Computed values

Compound & System & Theory & Remark & Alloy formation energy referenced to the corresponding WS$_2$ and TaS$_2$ sheets [meV per atom] \\
\hline
TaW$_2$S$_6$ (tantalum tungsten sulfide) & two-dimensional crystal & r²SCAN & doubtful: the cell and its end members may not have kept one structure & 12.38 \\